Simulation summary

Q: What does optB88-vdW give for ordered Ba0.5Sr2.5SiO5 (Fmm2, orthorhombic) (remark: doubtful)?
A: The hole eff. mass (directional harmonic avg.) is 1.276 mₑ.

Q: What does r2SCAN give for ordered Sc0.5Al0.5YN2 (P2/m, monoclinic)?
A: The hole eff. mass (directional harmonic avg.) is 0.380 mₑ.

Task: estimate the PBEsol result for KBiSe2 (R3m, rhombohedral).
Answer: hole eff. mass (directional harmonic avg.) 1.214 mₑ, isotropic shear modulus μ (Hill approximation) 18.74 GPa, Hill-averaged Young's modulus 47.67 GPa, elastic tensor component C11 61.74 GPa and elastic tensor component C12 23.70 GPa

Task: estimate the PBEsol result for GaAl4Sb5 (I-4m2).
Answer: hole eff. mass (directional harmonic avg.) 0.146 mₑ, isotropic shear modulus μ (Hill approximation) 29.46 GPa, Hill-averaged Young's modulus 74.66 GPa, elastic tensor component C11 98.13 GPa and elastic tensor component C12 22.47 GPa

Task: estimate the TASK result for magnesium tungsten oxide (MgWO4) (C2/c, monoclinic) (remark: doubtful).
Answer: hole eff. mass (directional harmonic avg.) 1.700 mₑ

Task: estimate the PBEsol result for Ag2CdHfSe2Te2 (Fmm2, orthorhombic).
Answer: hole eff. mass (directional harmonic avg.) 0.572 mₑ

Task: estimate the OFR2 result for In2MnMgF6 (Fm-3m) (remark: doubtful).
Answer: hole eff. mass (directional harmonic avg.) 7.011 mₑ

Task: estimate the PBEsol+D3 result for aluminium arsenate (AlAsO4) (Cmmm, orthorhombic).
Answer: hole eff. mass (directional harmonic avg.) 1.240 mₑ

Task: estimate the PBEsol result for Gd3Sc3TeO12 (R3, rhombohedral).
Answer: hole eff. mass (directional harmonic avg.) 2.667 mₑ, isotropic shear modulus μ (Hill approximation) 70.52 GPa, Hill-averaged Young's modulus 183.2 GPa, maximum zone-centre phonon frequency ω_max of the modelled cell 698.4 cm⁻¹, maximum atom-resolved spin moment 6.827 μB and ΔH_mix relative to Gd6TeO12 (R-3) and Sc6TeO12 (R-3) 22.91 meV/atom

Q: What does LDA+U give for KLiBeTe2 (P3m1)?
A: The hole eff. mass (directional harmonic avg.) is 0.438 mₑ, the isotropic shear modulus μ (Hill approximation) is 17.60 GPa, the Hill-averaged Young's modulus is 44.58 GPa, the elastic tensor component C11 is 56.95 GPa and the elastic tensor component C12 is 24.45 GPa.

Q: What does PBEsol give for LuScIn2N4 (P2/m, monoclinic)?
A: The hole eff. mass (directional harmonic avg.) is 0.396 mₑ, the isotropic shear modulus μ (Hill approximation) is 103.7 GPa, the Hill-averaged Young's modulus is 262.9 GPa, the Poisson's ratio (Voigt–Reuss–Hill average) is 0.268 and the longitudinal wave velocity of the polycrystalline aggregate is 6.211 km/s.

Task: estimate the PBEsol result for LiZnNO4 (I-4) (remark: doubtful).
Answer: hole eff. mass (directional harmonic avg.) 3.345 mₑ